Simulation summary

r2SCAN gives Mg solute atom at the Σ3 (111) symmetric tilt grain boundary about [1-10] in fcc Ir (0.77 nm² per solute atom) (remark: only its sign was checked against measurements) a Rice-Wang change in cleavage work per impurity atom (negative when embrittling), impurity at its minimum-energy site on either cleaved surface of -0.52 eV and a change in work of separation per unit area (solute at its most stable site on either fracture surface) of -0.11 J m-2. r2SCAN predicts that bcc Mo Σ5 (210)[001] symmetrical tilt grain boundary with Ca impurity (0.89 nm² per solute atom) (remark: only its sign was checked against measurements) has a Rice-Wang change in cleavage work per impurity atom (negative when embrittling), impurity at its minimum-energy site on either cleaved surface of -3.20 eV and a change in work of separation per unit area (solute at its most stable site on either fracture surface) of -0.58 J m-2. PBEsol gives W solute atom at the Σ3 (112) symmetric tilt grain boundary about [1-10] in fcc Cu (0.63 nm² per solute atom) (remark: only its sign in r2SCAN was checked against measurements) an effect of solute on work of separation, per solute atom, Rice-Wang (positive = cohesion-enhancing, negative = embrittling), without solute rearrangement to other surface sites of 0.86 eV. RPBE predicts that Cr at the coincidence interface of Cu(111) with N-terminated WC-type TaN(0001) (one solute atom per 0.66 nm², matched at 4:3 surface cells, rotated by 30°, TaN strained by -0.6% and -0.6%) (remark: the same calculation in r2SCAN missed its lab check; an idealized interface, with no sites tried inside the TaN; the two sides sheared, so it depends on the coverage; the fracture surfaces are metastable) has a Rice-Wang ΔW_sep per solute, solute retained on the cleaved TaN surface (< 0 embrittling) of -0.36 eV.